Simulation summary

Compound  Case  Method  Remark  Result
amorphous InGaZnO4 (cooled at 3 K/ps)  O atom (bonded to 2 In and 2 Ga at 1.91 to 2.22 Å), defect-free, quenched sample 3  r²SCAN with semicore states  such values missed their lab check; a learned potential made the glass; the sign means little, as η is near 1  ¹⁷O quadrupolar coupling constant C_Q -3.01 MHz
beta-Si3N4  hydrogen–carbon defect pair (H_i–C_Si), spin state with total moment 0 μB for defect charge +1 and 1 μB for defect charge 0  HISS  one charge is never the lowest (negative U)  mass-weighted structural difference ΔQ = (Σ m_i ΔR_i²)^½ between charge states +1 and 0 1.29 amu^½ Å; maximum displacement of any atom between the q = +1 and q = 0 geometries 0.77 Å
shorted thin-film capacitor of wurtzite-structured GaN(0001) with Ta-terminated TaC(111) as top and bottom electrodes  8 cation layers thick, rock-salt TaC strained to match the film, single domain  PBEsol on r²SCAN+rVV10 geometries  the same calculation in HSE06 missed its lab check; an interface reacted; a band edge is near the Fermi level in r2SCAN+rVV10, so carriers may spill into the film; in GaN, electron barriers came out too high and hole barriers too low  electron barrier height for polarization directed away from the interface 0.33 eV; E_C − E_F at the interface that the polarisation points towards -0.05 eV; E_F − E_V at the interface that the polarisation points away from 1.59 eV; hole barrier Φ_h at the interface with positive bound polarization charge 1.97 eV
In-Ga-Zn oxide (amorphous, 1:1:4 metal atomic ratio)  Zn atom (bonded to 5 O; to 4 O without the defect; 2.35 Å from the defect) at interstitial H (charge +1; as a hydroxyl; nearest metals Zn at 2.3 Å, Ga at 2.4 Å, Ga at 2.7 Å, Zn at 2.8 Å and Zn at 3.2 Å)  HSE06 on r²SCAN geometries  such values missed their lab check; a learned potential made the glass; includes a lasting rearrangement of the glass  ⁶⁷Zn quadrupolar coupling constant C_Q -9.3 MHz
an isolated pair of neutral C and Tc atoms  lowest electronic state found, head-on collision, by centre-of-mass energy  scalar-relativistic ωB97M-V  not checked against measurements  turning-point distance for a collision energy of 1000 eV 0.4014 Å; turning-point distance for a collision energy of 3000 eV 0.2582 Å
gas-phase dissociative ionization e⁻ + Mg(thd)2 → Mg(thd)⁺ + thd + 2 e⁻  thd: 2,2,6,6-tetramethyl-3,5-heptanedionato  B2GP-PLYP-D3(BJ)//ωB97X-D3(BJ)  not checked against measurements  0 K thermochemical threshold energy 11.52 eV
amorphous In-Zn oxide (In:Zn = 1:1)  O atom (bonded to 2 In and 2 Zn at 1.96 to 2.37 Å), defect-free, quenched sample 2  r²SCAN with semicore states  such values missed their lab check; a learned potential made the glass  ¹⁷O quadrupolar coupling constant C_Q 2.56 MHz
gaseous CH3CCl3  name: 1,1,1-trichloroethane  PBE0-D3(BJ)//ωB97X-D3(BJ)  -  ionization energy without geometry relaxation 10.79 eV
BH3 on TiN(111) with surface NH groups at full coverage in the next nitrogen lattice positions  molecular adsorption, coverage 1.08 nm⁻²  RPBE  an idealized termination; a bond of the surface opens  length of the shortest adsorbate-to-surface B-N bond 1.59 Å
bare MgO(100) surface  O atom (in C2H3O2; bonded to C, and to Mg of the surface; accepting an H bond from O; one of 2 alike) of reacted acetic acid (split into C2H3O2 (on Mg) and H (on O)), coverage 0.71 × 10¹⁴ cm⁻²  r²SCAN ΔSCF on r²SCAN+rVV10 geometries  other products may be lower  O 1s XPS binding energy referred to the vacuum level of the surface before adsorption and calibrated to a single measured peak 536.05 eV; O 1s binding energy shift relative to the substrate peak 2.18 eV; initial-state part of BE(O 1s) − BE(substrate O 1s) 1.43 eV; final-state contribution to the O 1s core-level shift relative to the substrate peak 0.75 eV
5-layer stack of MoS2 in AbA BaB AcA CaC AcA stacking  site order: bottom to top, uppercase = anion  DFT (LDA)  not checked against measurements  atom-averaged electrostatic potential of layer 2 minus that of layer 1 (counting from the bottom) 13.7 mV; atom-averaged electrostatic potential of layer 3 minus that of layer 2 (counting from the bottom) -81.5 mV; atom-averaged electrostatic potential of layer 4 minus that of layer 3 (counting from the bottom) -2.5 mV; atom-averaged electrostatic potential of layer 5 minus that of layer 4 (counting from the bottom) -13.0 mV
otherwise clean Si(001)-(2×1) with one subsurface Ge atom directly below the reaction site  reaction H* + H* → H2(g) (recombinative desorption) at neighbouring atoms of two dimers in one row (Si-H and Si-H), 2.36 nm² surface cell  RPBE//r²SCAN+rVV10  not checked against measurements; a bare dimer is flat rather than buckled in some state  energy change of reaction, final state = separated products 1.37 eV; reaction energy with products still adsorbed 1.93 eV
H3PO4-assisted Si-N hydrolysis step in aqueous etching of SiCN (modeled by the Si(CH3)2(NH2)-NHSiH3 cluster)  associative pathway, 3 additional explicit waters, etchant concentration 1 mol/L  B3LYP-D4/C-PCM  this method missed its lab check; ωB97M-V's Si-N barriers are far below those from measured etch rates  Gibbs free energy increase at 25 °C between the two points that define the ωB97M-V barrier 50.1 kJ mol⁻¹
Σ53 (720)[001] symmetric tilt grain boundary in fcc Al  -  DFT-r2SCAN  -  radius of the largest empty sphere, measured to the nearest atom center 2.33 Å
amorphous MoO3 surface bearing 4.1 OH groups per square nanometer, a model of the native oxide on Mo metal  reaction OH* + H2 → H* + H2O, 1.46 nm² periodic slab, gas held at 10 Pa  transition-state theory on ωB97M-V//r²SCAN+rVV10  not checked against measurements; one patch of a glass that a learned potential made; other bonds change too  Arrhenius-form activation energy for release of the gaseous product from the surface at 250 °C 0.77 eV; log10[k_des(product) (s⁻¹)] at 250 °C 9.5
the gas-phase dissociation InMe2(vinyl) → InMe(vinyl) + CH3  -  ωB97M-V//ωB97X-D3(BJ)  not checked against measurements  0 K bond dissociation energy 2.76 eV
reaction of adsorbed AlH(CH3)2 with adsorbed TiCl4 to give adsorbed AlH(CH3)2Cl and adsorbed TiCl3 on Al-terminated γ-TiAl(110)  -  rev-vdW-DF2  this method missed its lab check  activation energy E_a (reference: reactants adsorbed separately) 0.94 eV
CH2CHCH2 on Mo(321)  surface cell area 1.11 nm²  rev-vdW-DF2  -  Φ at 0.9 adsorbates per nm² 4.16 eV; average Bader charge per adsorbate at a coverage of 0.9 nm⁻² -0.67 e; Φ at 1.8 adsorbates per nm² 3.95 eV; average Bader charge per adsorbate at a coverage of 1.8 nm⁻² -0.71 e; Φ at 2.7 adsorbates per nm² 3.60 eV; average Bader charge per adsorbate at a coverage of 2.7 nm⁻² -0.91 e
the reaction NH3* + I* → NH2* + HI* on Si-terminated tetragonal MoSi2(112)  -  harmonic transition-state theory on r²SCAN+rVV10//rev-vdW-DF2  the same calculation in rev-vdW-DF2 missed its lab check on barriers; a lower minimum lies just before the saddle  log10 of the forward reaction rate per site in s⁻¹ at unit coverages and 200 °C 0.6; log10 of the forward reaction rate per site in s⁻¹ at unit coverages and 300 °C 2.8; log10 of the forward reaction rate per site in s⁻¹ at unit coverages and 400 °C 4.4
antipolar orthorhombic Pbca ZrO2 with a scandium cation fraction of 6.25% and a compensating oxygen-vacancy concentration of 1.56% of O sites  in-plane cell vectors of the polar phase's (001) plane scaled by -1% biaxial strain, own orientation of lowest energy, one special quasi-random Zr30Sc2O63 cell  r²SCAN+rVV10  not checked against measurements  shortest axis of the pseudocubic unit cell 5.009 Å; intermediate pseudocubic lattice constant 5.118 Å; longest pseudocubic lattice parameter 5.208 Å
dissociative electron attachment to gas-phase NbFCl2 yielding F⁻ and NbCl2  -  CCSD(T)//ωB97X-D3(BJ)  not checked against measurements  0 K thermochemical threshold energy 2.46 eV
the gas-phase reaction Ni(PMe3)2 → Ni(PMe3) + PMe3  -  PBE0-D3(BJ)  this method missed its lab check; a ground state's spin is unsure  DH_298 (bond dissociation enthalpy) 179.2 kJ mol⁻¹; reaction entropy change at 298 K, 1 bar 164 J/(mol K)
O vacancy close to the SiO2/GaN interface for the two polar orientations of GaN  depth 0.7 Å in a-SiO2 from interface 1 with the Ga face (0001) of GaN  DFT-HSE06  one site in one model; shallow levels aren't counted  most stable defect charge state with the Fermi energy at the valence-band maximum of GaN 2 e; stable charge q at the GaN conduction-band edge Fermi level position 0.00 e
[Fe(C2H5NO2)(OH)(H2O)4]²⁺ in aqueous solution  octahedral, sextet, ligand bound by 1 carboxyl O, protonated at amine N; ligand, in any protonation state: glycinate  ωB97M-V/SMD//B3LYP-D4 with 12 explicit outer waters  -  total IAO charge on the outer water molecules 0.53 e